Calculated properties

At the MS1 level, Zr substituting for Sr in SrPd4Ag (F-43m) (1 in 4) shows a D(E) averaged from about 0.4 eV below to about 0.4 eV above EF of 0.633 states/eV per atom.
At the r2SCAN level, a neutral Al vacancy (site 2 of 6) in Al3N2P (Cm) (36-atom cell) shows a mean radial shift ⟨Δr⟩ of the defect's first neighbours (negative if inward) of 0.183 Å and a displacement d_max of the most displaced host atom of 0.380 Å.
At the SevenNet-l3i5+D3(BJ) (machine-learned potential) level, the (010) surface of Ti3Pt2NiSi3 (Imm2) (12.2 Å film) shows a γ_surf of 2.2 J m-2.
At the r2SCAN-L level, neutral Cu on the In site in CaCuIn (P31m) (27-atom cell) shows a D(E) averaged from about 0.4 eV below to about 0.4 eV above EF of 0.554 states/eV per atom.